Within r²SCAN, an O atom (bonded to 2 In and 2 Zn; 2.95 Å from the defect) at interstitial H (charge +1; as a hydroxyl; nearest metals Zn at 2.5 Å, Zn at 2.6 Å, Ga at 2.7 Å, In at 2.7 Å and In at 2.9 Å) in amorphous In-Ga-Zn-O (In:Ga:Zn = 2:2:1) (remark: not checked against measurements; a learned potential made the glass; without the cell's charged background, about 0.2 eV higher per unit of positive charge; with the core hole its sign may differ) is found to have an O 1s BE shift (initial state only) vs. mean O BE of the defect-free film of 0.20 eV and an O 1s binding energy shift without final-state effects, relative to the same atom in the absence of the defect of 0.08 eV. Within r2SCAN+rVV10, the reaction SiMe3(NMe2) → SiMe3* + NMe2* (SiMe3(NMe2) = (dimethylamino)trimethylsilane) on ZnO(0001) (wurtzite, hydroxylated, bridging OH 5.6/nm²) (surface cell area 1.08 nm²) (remark: this method missed its lab check on barriers; includes a rearrangement of the surface; the polar slab has an unscreened field; the saddle may be that of another motion) is found to have an energy barrier with respect to the adsorbed state of 0.62 eV. Within PBE0-D3(BJ)/SMD//B3LYP-D4, the aqueous cleavage of the Si-N bond of Si(NH2)3-NH2 (a cluster model of silicon nitride) by water (helped by NH4⁺) (explicit solvation by 3 further H2O, 1 mol dm⁻³ etchant, associative mechanism as an alternative to the lowest route found) (remark: this method missed its lab check; ωB97M-V's Si-N barriers are far below those from measured etch rates) is found to have an activation free energy at 25 °C (largest rise from the reactants or any earlier minimum) of 44.5 kJ mol⁻¹. one Ca atom on suspended single-layer 1H-WS2 with a vacancy cluster of one W plus three nearest-neighbour S atoms, cut from the top face was studied in RPBE on r2SCAN+rVV10 geometries (remark: not checked against measurements; leaving the opening costs more), where its penetration barrier from above, relative to the landing site equals 1.18 eV and its energy barrier for penetration through the sheet from below, measured from the landing site equals 1.09 eV.